{"compound": "gaseous In(allyl)3⁻", "system": "doublet, anion of: tris(allyl)indium", "method": "ωB97X-D3(BJ)", "shortest centre–ligand In–C bond distance [angstrom]": 2.255, "center-to-ligand d_max(In–C) [angstrom]": 3.914, "allyl-In-allyl angle [degrees]": 86}
{"compound": "gaseous InMe2(tBu)", "method": "PBE0-D3(BJ)", "shortest centre–ligand In–C bond length [angstrom]": 2.166, "longest center-to-ligand In-C distance [angstrom]": 2.205, "central In atomic charge from intrinsic atomic orbitals [e]": 0.95, "atoms-in-molecules (AIM) charge of the central In atom [e]": 1.21}
{"compound": "gaseous [InEt]2", "method": "PBE0-D3(BJ)", "shortest centre–ligand In–C bond length [angstrom]": 2.223, "longest center-to-ligand In-C distance [angstrom]": 2.727, "central In atomic charge from intrinsic atomic orbitals [e]": 0.20, "atoms-in-molecules (AIM) charge of the central In atom [e]": 0.41, "distance between the two central atoms [angstrom]": 2.970}
{"compound": "gaseous InMe3(NCMe)⁺", "system": "doublet, cation of: (acetonitrile)trimethylindium", "method": "ωB97X-D3(BJ)", "shortest centre–ligand In–C bond distance [angstrom]": 2.102, "center-to-ligand d_max(In–C) [angstrom]": 2.598, "internuclear separation R(In–N) [angstrom]": 2.340, "smallest C–In–C bond angle [deg]": 96, "widest C–In–C angle [deg]": 157, "smallest carbon–indium–nitrogen angle [deg]": 91}
{"compound": "gaseous InMe2(vinyl)⁻", "system": "doublet, anion of: dimethyl(vinyl)indium", "method": "ωB97X-D3(BJ)", "shortest centre–ligand In–C bond distance [angstrom]": 2.213, "center-to-ligand d_max(In–C) [angstrom]": 2.221, "smallest C–In–C bond angle [deg]": 106, "widest C–In–C angle [deg]": 111}
{"compound": "gaseous InMe(nBu)⁻", "system": "singlet, anion of: butyl(methyl)indium", "method": "ωB97X-D3(BJ)", "shortest centre–ligand In–C bond distance [angstrom]": 2.292, "center-to-ligand d_max(In–C) [angstrom]": 2.298, "C–In–C angle [deg]": 94}
{"compound": "gaseous InMe(vinyl)⁺", "system": "singlet, cation of: methyl(vinyl)indium", "method": "ωB97X-D3(BJ)", "shortest centre–ligand In–C bond distance [angstrom]": 2.062, "center-to-ligand d_max(In–C) [angstrom]": 2.081, "C–In–C angle [deg]": 179}